First-principles data

Ti$_{2}$Nb$_{5}$C (#12); r²SCAN+rVV10; calculated band gap: 0.00 eV
BaSrMo$_{2}$O$_{6}$ (#123), without spin polarization; r²SCAN; calculated band gap: 0.00 eV
KTlI$_{2}$ (#139); r²SCAN; calculated band gap: 3.23 eV
Ca2SnO4 (Pbam); evGW0; calculated band gap: 5.13 eV; vs lab value: band gap 5.05 eV